compound & space group & case & functional & remark & result \\
\hline
NiAl & C2/m & - & LDA & - & electronic DOS in a window of about ±0.2 eV centered on the Fermi energy 0.398 states/eV per atom \\
Sn7Ir2Ca & I4/mmm & - & r2SCAN+rVV10 & - & electronic DOS in a window of about ±0.2 eV centered on the Fermi energy 0.372 states/eV per atom \\
ZrHfCSi & R3m & - & r²SCAN & - & electronic DOS in a window of about ±0.2 eV centered on the Fermi energy 0.346 states/eV per atom; mean magnitude of the group velocity on the Fermi surface 6.040 10⁵ m/s \\
SnNi5Mg & P4/mmm & cell parameters taken from MgPd5Sn & HSEsol & - & electronic DOS in a window of about ±0.2 eV centered on the Fermi energy 0.400 states/eV per atom; degree of spin polarisation around EF -22.76 %; max. atomic spin moment ms 0.926 Bohr magnetons \\
NiCoGeSi & Pm & biaxially strained by -1% in the (001) plane & LAK & - & electronic DOS in a window of about ±0.2 eV centered on the Fermi energy 0.303 states/eV per atom \\
CoNi2Ge4 & C2/m & on the lattice of CoPt2Ge4 & PBEsol & - & electronic DOS in a window of about ±0.2 eV centered on the Fermi energy 0.478 states/eV per atom \\
Mo4W3 & I4/mmm & - & HSE06 & doubtful & electronic DOS in a window of about ±0.2 eV centered on the Fermi energy 0.432 states/eV per atom \\
Sc3MgO & Cmmm & - & vdW-DF3-opt2 & - & electronic DOS in a window of about ±0.2 eV centered on the Fermi energy 0.638 states/eV per atom \\
Mo2As3 & C2/m & - & vdW-DF-cx & - & electronic DOS in a window of about ±0.2 eV centered on the Fermi energy 0.417 states/eV per atom \\
TaAgCu4 & F-43m & on the lattice of TaRhCu4 & r²SCAN & - & electronic DOS in a window of about ±0.2 eV centered on the Fermi energy 0.221 states/eV per atom; Voigt–Reuss–Hill shear modulus 101.1 GPa; polycrystalline Young's modulus (Hill) 264.0 GPa; elastic stiffness coefficient c11 339.2 GPa; elastic stiffness coefficient c12 169.2 GPa; elastic stiffness coefficient c44 113.6 GPa \\
GaZnTi2 & P4/mmm & biaxially strained by +3.6% in the (001) plane & TM & - & electronic DOS in a window of about ±0.2 eV centered on the Fermi energy 0.826 states/eV per atom; mean magnitude of the group velocity on the Fermi surface 2.457 10⁵ m/s; strain energy Es 10.24 meV per atom; average in-plane stress (tensile positive) 3.450 GPa \\
CoMoTa & I4mm & - & LDA & - & electronic DOS in a window of about ±0.2 eV centered on the Fermi energy 1.417 states/eV per atom; mean magnitude of the group velocity on the Fermi surface 2.602 10⁵ m/s; degree of spin polarisation around EF 0.47 %; max. atomic spin moment ms 0.773 Bohr magnetons \\
Sn2Cu3Au3 & Pmmm & - & TM & - & electronic DOS in a window of about ±0.2 eV centered on the Fermi energy 0.325 states/eV per atom \\
PtFe3Mn & I4mm & - & vdW-DF-C09 & - & electronic DOS in a window of about ±0.2 eV centered on the Fermi energy 1.168 states/eV per atom; degree of spin polarisation around EF -3.00 %; max. atomic spin moment ms 2.965 Bohr magnetons \\
Ni4VY & F-43m & - & r2SCAN+SOC & not the ground state & electronic DOS in a window of about ±0.2 eV centered on the Fermi energy 0.966 states/eV per atom; max. atomic spin moment ms 2.369 Bohr magnetons; maximum magnitude of the site-projected orbital moment 0.017 Bohr magnetons \\
Bi2Se2Te & I4/mmm & - & rMS-RPBEl & - & electronic DOS in a window of about ±0.2 eV centered on the Fermi energy 0.344 states/eV per atom \\
2H-niobium disulfide & P63/mmc & biaxially strained by +2.25% in the (0001) plane & LDA & - & electronic DOS in a window of about ±0.2 eV centered on the Fermi energy 1.002 states/eV per atom \\
Ti4Cu5Pt & P3m1 & - & GAM & - & electronic DOS in a window of about ±0.2 eV centered on the Fermi energy 0.812 states/eV per atom \\
HfTe & P4/nmm & biaxially strained by +3.6% in the (001) plane & LDA (VWN) & - & electronic DOS in a window of about ±0.2 eV centered on the Fermi energy 0.615 states/eV per atom; mean magnitude of the group velocity on the Fermi surface 3.135 10⁵ m/s \\
Al3CuAg4 & P2/m & - & HSE06 & - & electronic DOS in a window of about ±0.2 eV centered on the Fermi energy 0.217 states/eV per atom; polycrystalline Young's modulus (Hill) 93.81 GPa \\
ZrSeTe & P3m1 & +2.4% biaxial strain in the (0001) plane, other dimensions held & MGGAC & - & electronic DOS in a window of about ±0.2 eV centered on the Fermi energy 0.119 states/eV per atom \\
TlZr5 & Cmmm & biaxially strained by +1.6% in the (010) plane & OFR2 & - & electronic DOS in a window of about ±0.2 eV centered on the Fermi energy 1.210 states/eV per atom \\
AlRu5Mo4 & P4/mmm & [100], [001] shear strain component = +2.25% & OFR2 & - & electronic DOS in a window of about ±0.2 eV centered on the Fermi energy 0.970 states/eV per atom \\
In8Zn & I4/mmm & at 2 GPa & SCAN+rVV10 & - & electronic DOS in a window of about ±0.2 eV centered on the Fermi energy 0.384 states/eV per atom \\